Computed values

r2SCAN+rVV10 gives a surface Ru atom (bonded to 6 Al and 4 Ru, and to Cl of the adsorbate; 0.1 Å above the adsorbate-free surface's top heavy atom; one of 3 alike) beside intact adsorbed MoOCl4 on clean (110) surface of RuAl (at a coverage of 1.00/nm²) (remark: at best metastable, as a reacted form is lower) a minimum Ru–Al bond length of 2.53 angstrom, a largest bonded Ru–Al distance of 2.66 angstrom, a smallest bond length d(Ru–Ru) of 2.91 angstrom, a maximum Ru–Ru bond length of 3.06 angstrom and a d(Ru–Cl_ads) of 2.43 angstrom.